Computed values

Calculations on tetragonal NiCuLaBaO5 (space group P4/mmm) with r²SCAN yield a net spin moment of 0.07 Bohr magnetons per atom.
Calculations on orthorhombic Li2Te (space group Pnma) with r²SCAN yield a net spin moment of 0.00 Bohr magnetons per atom.
With r²SCAN, we obtain for triclinic OsFeSr2O6 (space group P-1) a net spin moment of 0.00 Bohr magnetons per atom.
With GGA-PBE, we obtain for tetragonal Fe2CsP2 (space group I4/mmm) a net spin moment of 0.00 Bohr magnetons per atom.
With GGA-PBE, we obtain for hexagonal Ti3CsSb5 (space group P6/mmm) a net spin moment of 0.00 Bohr magnetons per atom.
With r²SCAN, we obtain for rhombohedral Fe4ZnCaO8 (space group R3m) a net spin moment of 0.71 Bohr magnetons per atom.
With optB86b-vdW, we obtain for SbCl5·H2O (space group P1) a net spin moment of 0.00 Bohr magnetons per atom.
Calculations on monoclinic Al2MgO4 (space group P2/c) with r²SCAN yield a net spin moment of 0.00 Bohr magnetons per atom.